We ran PBEsol on a thin film exposing the (010) face of Mn3Fe2Co (slab thickness of about 8 Å, indexed in the ordered cell, Mn atoms nearest the surface replaced with Ni) (remark: doubtful: the cells may be in different spin or electronic states, so their differences needn't come from the stated change) and found that its total magnetic moment per atom is 1.63 μB per atom.